Computed values

- ditungsten boride (W2B) in I4/mcm, iron atom occupying a tungsten lattice site (Fe_W), x_Fe = 25%: DFT-HSE06 density of states within about 0.4 eV of the Fermi level 0.366 states/eV per atom, spin polarisation near the Fermi level -6.54 %, net spin moment of the cell 2.655 μB, largest spin moment on one atom 3.070 μB
- Sn4S3SeTe4 in Cm, neutral selenium monovacancy (V_Se), 48-atom simulation cell: r2SCAN+SOC density of states within about 0.4 eV of the Fermi level 0.253 states/eV per atom
- Zr2B in R3m, neutral Zr vacancy (site 2 of 4), 24-atom cell: DFT-PBEsol density of states within about 0.4 eV of the Fermi level 0.833 states/eV per atom
- Sc3Cu6Ga5 in C2/m, neutral scandium monovacancy (V_Sc) (12-fold site), 28-atom simulation cell: DFT-r2SCAN density of states within about 0.4 eV of the Fermi level 0.451 states/eV per atom
- CuMnFe4O8 in F-43m, neutral manganese-on-iron antisite defect (Mn_Fe), 28-atom simulation cell: DFT-PBEsol density of states within about 0.4 eV of the Fermi level 0.719 states/eV per atom, spin polarisation near the Fermi level -72.38 %, net spin moment of the cell 21 μB, largest spin moment on one atom 3.603 μB
- Ca2Au4AgAl3 in P-4m2, neutral gold monovacancy (V_Au) (site 1 of 3), 30-atom simulation cell: DFT-HSE06 density of states within about 0.4 eV of the Fermi level 0.353 states/eV per atom
- Ca4Ni3Bi8 in P-4m2: DFT (LDA) density of states within about 0.4 eV of the Fermi level 0.687 states/eV per atom
- Ru2CuZn9 in P4/mmm, neutral zinc-on-copper antisite defect (Zn_Cu), 48-atom simulation cell: r2SCAN+SOC density of states within about 0.4 eV of the Fermi level 0.384 states/eV per atom